Simulation summary

Formula, System, Theory, Remark, Result
bare Cu(111), "C atom (bonded to 3 H and Cl) of intact adsorbed CH3Cl, coverage 1.14 per nm²", r²SCAN+rVV10, -, bonded C–H distance 1.09 Å; bonded C–Cl distance 1.80 Å; perpendicular height above the outermost heavy atom of the adsorbate-free substrate 3.2 Å
"bare θ-TaN(0001), ending in Ta", "C atom (in C2H6Si; bonded to 3 H and Si) of reacted SiMe3Cl (split into C2H6Si (on Ta), CH3 (on Ta) and Cl (on Ta)), adsorbed at an areal density of 1.12/nm²", r²SCAN+rVV10, "the surface is metastable, as it has a lower form; other products may be lower", bonded C–H distance 1.09 Å; bonded C–Si distance 1.88 Å; perpendicular height above the outermost heavy atom of the adsorbate-free substrate 3.7 Å
α-cristobalite SiO2(101) with 4.9 single silanols per nm², "C atom (in C3H8O3V; bonded to 3 H and C; one of 2 alike) of the adsorbed product of the step O-VO(OiPr)2* + H2O → O-VO(OH)(OiPr)* + iPrOH (earlier: VO(OiPr)3 binds at O-H and loses OiPr as iPrOH), coverage 0.61 per nm²", r²SCAN+rVV10, the product may have lower forms, bonded C–H distance 1.09 Å; carbon–carbon bond length 1.52 Å; perpendicular height above the outermost heavy atom of the adsorbate-free substrate 1.4 Å
bare monoclinic HfO2(-111), "C atom (in C4H12NSi; bonded to 2 H, N and C; one of 2 alike) of the adsorbed product of the step SiH2(NEt2)2 → SiH2(NEt2)* + NEt2*, coverage 0.76 per nm²", r²SCAN+rVV10, the product may have lower forms, bonded C–H distance 1.09 Å; bonded C–N distance 1.49 Å; carbon–carbon bond length 1.52 Å; perpendicular height above the outermost heavy atom of the adsorbate-free substrate 2.2 Å
bare GaAs(110), "C atom (in CH3; bonded to 3 H, and to Ga of the surface) of the adsorbed product of the step AlMe3 → AlMe2* + Me*, coverage 0.74 per nm²", r²SCAN+rVV10, the product may have lower forms, bonded C–H distance 1.09 Å; C(adsorbate)-Ga(surface) bond distance 1.97 Å; perpendicular height above the outermost heavy atom of the adsorbate-free substrate 1.6 Å
1 ML H(fcc)/Ru(0001), "C atom (in a molecule with no bond to the surface; bonded to 3 H and C) of intact adsorbed HexSH, adsorbed at an areal density of 0.99/nm²", r²SCAN+rVV10, -, bonded C–H distance 1.09 Å; carbon–carbon bond length 1.52 Å; perpendicular height above the outermost heavy atom of the adsorbate-free substrate 4.0 Å
"hydroxylated anatase TiO2(001), with 4.7 terminal OH per nm²", "C atom (bonded to 3 H and S) of intact adsorbed MeSH, coverage 0.78 per nm²", r²SCAN+rVV10, the real surface's full reconstruction is left out, bonded C–H distance 1.09 Å; bonded C–S distance 1.81 Å; perpendicular height above the outermost heavy atom of the adsorbate-free substrate 1.6 Å
pristine β-Si₃N₄(0001), "C atom (in C5H5Mg; bonded to H, 2 C and Mg; one of 2 alike) of reacted MgCp2 (split into C5H5Mg (on N and Si) and C5H5 (on Si)), adsorbed at an areal density of 0.67/nm²", r²SCAN+rVV10, "the surface is metastable, as it has a lower form; other products may be lower", bonded C–H distance 1.08 Å; lower end of the C–C bond-length range 1.35 Å; d_max(C–C) 1.51 Å; bonded C–Mg distance 2.47 Å; perpendicular height above the outermost heavy atom of the adsorbate-free substrate 2.1 Å
"O-covered Mo(110) (0.50 ML, threefold sites, 2×1)", "C atom (in C6H14N; bonded to H, N and 2 C; C-N 1.49 Å, C-C 1.53 to 1.54 Å) of the adsorbed product of the step SiH3(NiPr2) → SiH3* + NiPr2*, adsorbed at an areal density of 0.89/nm²", r²SCAN+rVV10, the product may have lower forms, bonded C–H distance 1.12 Å; perpendicular height above the outermost heavy atom of the adsorbate-free substrate 1.6 Å
pristine p(2×2)-reconstructed Ge(100) with buckled dimers, "C atom (bonded to 3 H and Al; one of 2 alike) of intact adsorbed AlMe2Cl, adsorbed at an areal density of 0.78/nm²", r²SCAN+rVV10, "at best metastable, as a reacted form is lower", bonded C–H distance 1.09 Å; bonded C–Al distance 1.95 Å; perpendicular height above the outermost heavy atom of the adsorbate-free substrate 3.5 Å
clean (101̄0)-oriented GaN surface, "C atom (bonded to 3 H and Pt; C-Pt 2.04 Å; one of 2 alike) of intact adsorbed Pt(MeCp)Me3, adsorbed at an areal density of 1.01/nm²", r²SCAN+rVV10, "partly dissociated, with a bond stretched by over 18%; at best metastable, as a reacted form is lower", bonded C–H distance 1.09 Å; perpendicular height above the outermost heavy atom of the adsorbate-free substrate 3.5 Å
hydroxyl-covered wurtzite-type ZnO(0001) bearing 5.6 bridge-bonded OH groups per square nanometer, "C atom (bonded to H and 2 C; one of 3 alike) of intact adsorbed pyridine, adsorbed at an areal density of 0.92/nm²", r²SCAN+rVV10, the slab has an unscreened polarization field; a bond of the surface opens, bonded C–H distance 1.08 Å; lower end of the C–C bond-length range 1.38 Å; d_max(C–C) 1.39 Å; perpendicular height above the outermost heavy atom of the adsorbate-free substrate 2.5 Å
hydroxylated (0001) surface of α-Al₂O₃ with a bridging OH density of 15.3 nm⁻², "C atom (in a molecule with no bond to the surface; bonded to H and 2 C; one of 5 alike) of intact adsorbed SiPh(OMe)3, adsorbed at an areal density of 0.73/nm²", r²SCAN+rVV10, -, bonded C–H distance 1.09 Å; lower end of the C–C bond-length range 1.39 Å; d_max(C–C) 1.40 Å; perpendicular height above the outermost heavy atom of the adsorbate-free substrate 3.2 Å
"silicon (100) surface (2×1) whose dimers each carry one hydrogen atom and one OH group, with all the groups on the same side of the row", "C atom (bonded to 2 H, N and C; one of 4 alike) of intact adsorbed Hf(NEtMe)4, adsorbed at an areal density of 0.42/nm²", r²SCAN+rVV10, "the surface is metastable, as it has a lower form; at best metastable, as a reacted form is lower", bonded C–H distance 1.10 Å; bonded C–N distance 1.47 Å; carbon–carbon bond length 1.52 Å; perpendicular height above the outermost heavy atom of the adsorbate-free substrate 3.0 Å
clean (101̄0)-oriented AlN surface, "C atom (in C6H16NSi; bonded to H, 2 C and N; one of 2 alike) of reacted SiH3(NiPr2) (split into C6H16NSi (on Al and N) and H (on Al)), adsorbed at an areal density of 1.08/nm²", r²SCAN+rVV10, other products may be lower, bonded C–H distance 1.09 Å; lower end of the C–C bond-length range 1.53 Å; d_max(C–C) 1.54 Å; bonded C–N distance 1.54 Å; perpendicular height above the outermost heavy atom of the adsorbate-free substrate 2.8 Å
adsorbate-free 4H-SiC(112̄0) surface, "C atom (bonded to H, N and C, and to C of the surface; one of 2 alike) of intact adsorbed pyridine, adsorbed at an areal density of 0.93/nm²", r²SCAN+rVV10, -, bonded C–H distance 1.10 Å; bonded C–N distance 1.48 Å; carbon–carbon bond length 1.50 Å; C–C_surf bond length 1.61 Å; perpendicular height above the outermost heavy atom of the adsorbate-free substrate 1.2 Å
bare monoclinic-phase ZrO₂ (001) substrate, "C atom (in C2H5S; bonded to 3 H and C) of reacted EtSH (split into C2H5S (on Zr) and H (on O)), adsorbed at an areal density of 0.93/nm²", r²SCAN+rVV10, "the surface is metastable, as it has a lower form; other products may be lower", bonded C–H distance 1.09 Å; carbon–carbon bond length 1.52 Å; perpendicular height above the outermost heavy atom of the adsorbate-free substrate 3.0 Å
adsorbate-free Pt(111), "C atom (bonded to H and 2 C, and to Pt of the surface; one of 5 alike) of intact adsorbed aniline, adsorbed at an areal density of 0.94/nm²", r²SCAN+rVV10, -, bonded C–H distance 1.09 Å; lower end of the C–C bond-length range 1.47 Å; d_max(C–C) 1.48 Å; C(adsorbate)-Pt(surface) bond distance 2.14 Å; perpendicular height above the outermost heavy atom of the adsorbate-free substrate 2.1 Å
bare MgO(100), "C atom (bonded to 3 H and C; one of 3 alike) of intact adsorbed AlEt3, coverage 0.71 per nm²", r²SCAN+rVV10, -, bonded C–H distance 1.09 Å; carbon–carbon bond length 1.54 Å; perpendicular height above the outermost heavy atom of the adsorbate-free substrate 4.2 Å